Computed values

We ran DFT-r2SCAN on SrSnSi3O9 (P-6c2) and found that its rms vibrational amplitude of strontium along a single axis at T = 298 K is 0.104 angstrom, its rms vibrational amplitude of tin along a single axis at T = 298 K is 0.065 angstrom, its rms vibrational amplitude of silicon along a single axis at T = 298 K is 0.065 angstrom and its rms vibrational amplitude of oxygen along a single axis at T = 298 K is 0.090 angstrom. We ran r²SCAN+U on NiPt(BO3)2 (R-3) and found that its rms vibrational amplitude of nickel along a single axis at T = 298 K is 0.061 angstrom, its rms vibrational amplitude of platinum along a single axis at T = 298 K is 0.046 angstrom, its rms vibrational amplitude of boron along a single axis at T = 298 K is 0.063 angstrom and its rms vibrational amplitude of oxygen along a single axis at T = 298 K is 0.068 angstrom. We ran DFT-r2SCAN on La3CdAlS7 (P6_3, no. 173) and found that its rms vibrational amplitude of lanthanum along a single axis at T = 298 K is 0.095 angstrom, its rms vibrational amplitude of cadmium along a single axis at T = 298 K is 0.102 angstrom, its rms vibrational amplitude of aluminum along a single axis at T = 298 K is 0.092 angstrom and its rms vibrational amplitude of sulfur along a single axis at T = 298 K is 0.097 angstrom. We ran DFT-r2SCAN on Ca2CrN3 (P-1, no. 2) and found that its rms vibrational amplitude of calcium along a single axis at T = 298 K is 0.084 angstrom, its rms vibrational amplitude of chromium along a single axis at T = 298 K is 0.062 angstrom and its rms vibrational amplitude of nitrogen along a single axis at T = 298 K is 0.088 angstrom.